PBEsol gives the (010) surface of Nb2O5 (Pmmn) (6.4 Å film) a mean distance to the nearest neighbour of 1.871 Å, a distance between the film's outermost nuclei of 4.572 Å and a shortest distance between two atoms of 1.825 Å. LDA gives a sheet of As2Se3 (C2/m) (number of layers: 2) an electron affinity of 4.72 eV. PBEsol predicts that the (010) surface of ZrPtSi2 (Pmc21) (13.9 Å thin film) has a work function of 3.07 eV. r²SCAN gives HfZrN2 (P-6m2) a volume of 11.8 Å³/atom.